HoICl2 [C2/m, No. 12] | r2SCAN+rVV10 | mean atomic volume 33.7 Å^3/atom